First-principles data

orthorhombic ScMg2Sn2 intermetallic (#63) by DFT (r2SCAN) -> C11 104 GPa, C12 34.4 GPa, C13 44.4 GPa, C22 94.6 GPa, C23 33.4 GPa, C33 103 GPa